Calculated properties

cubic ZrOS (110) with a hexagonal AlB2 (10-11) overlayer
functional: r²SCAN+rVV10
remark: this method failed a lab check: work of separation
interface separation energy: 1.33 J/m^2